Crystal & Space group & System & Functional & Remark & Result \\
\hline
monoclinic P21/c Hf0.5Zr0.5O2 with 6.25% cation-site Ba doping and 3.12% of O sites vacant for charge compensation & - & fully relaxed Hf15Zr15Ba2O62 supercell, one special quasi-random structure & PBEsol & not checked against measurements & energy relative to the polar Pca21 phase -27.3 meV per formula unit \\
dried amorphous SiO2, with strained, exposed Si and 1.4 free OH per nm² & - & Hf atom (in HfI4; bonded to 4 I, and to O of the surface) of reacted HfI4 (inserted into a surface Si-O bond), coverage 0.69 per nm² & r2SCAN on r2SCAN+rVV10 geometries & one small patch, and a learned potential made the glass; the surface is metastable, as it has a lower form; other products may be lower & Bader charge of Hf (ground state) 2.13 e; Bader charge of Hf (with the core hole, counting its charge) 1.95 e; adsorbate's gain of Bader electrons with the core hole (which overstates the charge transfer) 0.24 \\
the gas-phase reaction Si(CH3)3(OC(CH3)(CHC(CH3)(O))) → Si(CH3)3(OC(CH2)(CHC(CH3)(O))) + H & - & - & optB88-vdW//PBE0-D3(BJ) & not checked against measurements & reaction enthalpy at 298 K 361.4 kJ/mol \\
gas-phase dissociation MoCpBr → MoBr + Cp & - & - & r2SCAN-D4//ωB97X-D3(BJ) & not checked against measurements & bond dissociation energy at 0 K 3.55 eV \\
a-Al2O3 (7.2 OH/nm²) & - & reaction C4H10O3P* + H2O → BuPO3H2 + OH* at a full inhibitor layer of butylphosphonic acid (bound by BuPO3H2 + OH* → PC4H10O3* + H2O; 5.4 per nm²), supercell area of 1.11 nm² & HSE06-D3(BJ)//r2SCAN+rVV10 & r2SCAN+rVV10 missed its lab check on layers' densities and losses; one patch of a glass that a learned potential made; other bonds change too; the reference surface relaxed to a lower form; the slab has a lower form & reaction energy (from the separated reactants to the separated products) 1.52 eV \\
gas-phase dissociative ionization e⁻ + Ru(cod)(CO) → Ru(cod) + CO⁺ + 2 e⁻ & - & cod: 1,5-cyclooctadiene & r2SCAN-D4//ωB97X-D3(BJ) & not checked against measurements & thermochemical threshold energy at 0 K 15.88 eV \\
interstitial H in amorphous In-Ga-Zn-O with an In:Ga:Zn atomic ratio of 4:2:3 & - & 168-atom model no. 4 & HSE06 (relaxed in HSE06) + transition-state theory with r2SCAN prefactors & a learned potential made the glass; the activation energy is too high, to judge by measurements & activation energy of the defect's diffusivity (charge +1, 100 to 400 °C) 1.64 eV; log10 of the diffusivity's Arrhenius prefactor in cm²/s (charge +1, 100 to 400 °C) -0.4 \\
gaseous Co(acac)3⁺ & - & cation of: tris(acetylacetonato)cobalt & ωB97M-V//ωB97X-D3(BJ) & - & ground-state spin multiplicity 2 \\
the gas-phase ion-pair formation e⁻ + AcOtBu → CH3C(O)OC(CH3)2⁺ + CH3⁻ + e⁻ & - & parent molecule: tert-butyl acetate & ωB97M-V//ωB97X-D3(BJ) & not checked against measurements & thermochemical threshold energy at 0 K 9.89 eV \\
Zn(C2H5) adsorbed on Cu(111) & - & - & optB88-vdW//rev-vdW-DF2 & the same calculation in rev-vdW-DF2 missed its lab check & formation energy (against Zn(s), CH4(g) and H2(g)) 0.98 eV \\
gaseous MoCl5(SH) & - & name: pentachloro(sulfanyl)molybdenum & ωB97X-D3(BJ) & - & largest Cl-Mo-S angle 157 degrees \\
amorphous InGaZnO4 & - & O atom (bonded to 2 In and 2 Ga; 2.94 Å from the defect) at an O vacancy holding two H (charge 0; as two H on metals; the missing O was bonded to 3 In and 1 Zn; nearest metals In at 2.1 Å, In at 2.3 Å, Zn at 2.3 Å, In at 2.4 Å and Zn at 2.9 Å) & r2SCAN & such values missed their lab check; a learned potential made the glass; includes a lasting rearrangement of the glass & quadrupole coupling C_Q of ¹⁷O 2.04 MHz; field-gradient asymmetry η 0.62 \\
adsorbed SiH4 on Ru(0001) with preadsorbed O at 7.9 atoms/nm² & - & A = 1.02 nm² & RPBE//rev-vdW-DF2 & the same calculation in rev-vdW-DF2 missed its lab check on clean surfaces; it may split as it lands & adsorption energy (negative if bound) -0.99 eV \\
gas-phase dissociative electron attachment e⁻ + SiF2(NHMe) → SiF2 + NHMe⁻ & - & - & ωB97M-V//ωB97X-D3(BJ) & not checked against measurements & thermochemical threshold energy at 0 K 1.71 eV \\
otherwise H-covered Si(111) & - & band of the antisymmetric deformation of GeH3 bonded to Si (2 modes per cell) at the reacting site after the step GeH4(g) → GeH3* + H* (at two neighbouring top atoms (bare Si and bare Si)), 1.2 nm² cell & r2SCAN+rVV10 & the product may have lower forms & harmonic wavenumber (intensity-weighted mean) 877 cm-1; harmonic wavenumber with D in place of H 624 cm-1 \\
In-Zn-O in the amorphous phase (In:Zn at. ratio 5:1) & - & O atom (bonded to 3 In; 2.45 Å from the defect) at an O vacancy (charge 0; the missing O was bonded to 4 In; nearest metals In at 1.8 Å, In at 2.0 Å, In at 2.8 Å, In at 2.8 Å and In at 3.7 Å) & LAK on r2SCAN geometries & such values missed their lab check; a learned potential made the glass; the structure isn't a minimum in HSE06; it may ionize in a larger cell; includes a lasting rearrangement of the glass & quadrupole coupling C_Q of ¹⁷O 3.82 MHz \\
Cu3Pt & Pm-3m & γ-line for a rigid shift of 1/6[11-2] on the (111) plane, cut between adjacent atomic planes with a spacing of 2.13 Å & LDA on r2SCAN geometries & not checked against measurements & unstable stacking fault energy (relaxed only along the normal) 204 mJ/m²; fault energy after the whole slip (relaxed only along the normal) 141 mJ/m² \\
iron (Fe) & Im-3m & C_i at the pure screw dislocation, b = (1/2)⟨111⟩,, 1/2⟨111⟩ dislocation, line along ⟨111⟩, one defect every 7.4 Å along the dislocation & RPBE & - & distance from C to its nearest atom (in the bulk) 1.78 Å; Löwdin charge of C (in the bulk) -0.96 e \\
Al(111) clean surface & - & reaction MoOCl4 → MoOCl3* + Cl* (dissociative adsorption), surface supercell of 1.10 nm² & r2SCAN+rVV10 & a structure isn't fully relaxed & zero-point correction to the transition-state energy (relative to the separated reactants) -0.01 eV \\
clean (110)-oriented RuAl surface & - & Cl atom (bonded to Al and 2 Ru of the surface; one of 2 alike) of reacted SnCl4 (split into Cl2Sn (on Ru) and 2 × Cl (on Al and Ru)), adsorbed at a surface density of 1.00 × 10¹⁴ per cm² & r2SCAN on r2SCAN+rVV10 geometries & other products may be lower & Bader charge of Cl (ground state) -0.64 e; Bader charge of Cl (with the core hole, counting its charge) -0.11 e; adsorbate's gain of Bader electrons with the core hole (which overstates the charge transfer) 0.59 \\
Sn substituting for Cu at the (211) twin boundary in θ-CuAl2 & - & substituting on the most compressed Cu site, one solute atom per 0.74 nm² & r2SCAN & not checked against measurements; a lower, rearranged form isn't counted & segregation energy from a substitutional site in bulk CuAl2 (negative if bound) 0.00 eV \\
reactant complex of the gas-phase reaction Ru(chd)(CO)2 + Si(OH)3(Si(OH)3) → Ru(Si(OH)3)2(chd)(CO)2 & - & singlet; second reactant: a molecular model of an oxygen vacancy, which is an Si-Si bond; surface modeled: silica; chd: 1,3-cyclohexadiene & ωB97X-D3(BJ) & - & Si-Si distance (bond that the reaction breaks) 2.32 Å; Si-Si Mayer bond order (bond that the reaction breaks) 0.88; Ru-Si distance (shorter bond that the reaction forms) 3.37 Å; Ru-Si Mayer bond order (shorter bond that the reaction forms) 0.02; Ru-Si distance (longer bond that the reaction forms) 4.12 Å; Ru-Si Mayer bond order (longer bond that the reaction forms) 0.00 \\
4H-silicon carbide & P63mc & Cu dopant on a Si site (Cu_Si), 4H polytype, charge 0, spin 3/2, on the hexagonal site of Si, about C3v symmetry, nucleus: C with 3 Si at 1.86 Å and 1 Cu at 2.02 Å, 2.02 Å from the atom with the most spin & r2SCAN on HSE06 geometries & - & net spin on the atom (in its Voronoi cell) 0.370 electrons \\
cobalt disilicide (CoSi2) & Fm-3m & interstitial Ti atom (Ti_i) & optB86b-vdW on r2SCAN geometries & not checked against measurements & solution energy (against bulk Ti) -1.08 eV \\